| compound | symmetry | functional | E_form [eV atom⁻¹] |
|---|---|---|---|
| MnCo4Cd2In | Pmmm, no. 47 | GGA-PBEsol | 0.27 |
| Ta2NbMoP4 | P3m1, no. 156 | GGA-PBEsol | -0.97 |